Task: estimate the DFT (r2SCAN) result for the (11-20) surface plane of Hf4SbAsP2 (space group P-6m2) (5.6 Å thin film).
Answer: average nearest-neighbour interatomic distance 2.529 Å, height difference between the highest and lowest nuclei in the film 4.553 Å and shortest interatomic distance 2.427 Å

Q: What does DFT (LDA) give for the (100) surface plane of Cd2Zn3Se5 (space group I-4m2) (8.2 Å thin film)?
A: The ionization potential (IP) is 5.71 eV.